PBEsol run on HfNbF₆ [Fm3̄m, cubic] (remark: doubtful: the cells may be in different spin or electronic states, so their differences needn't come from the stated change; without LO-TO splitting) finished: highest phonon wavenumber at q = 0 (without LO–TO splitting) = 538 1/cm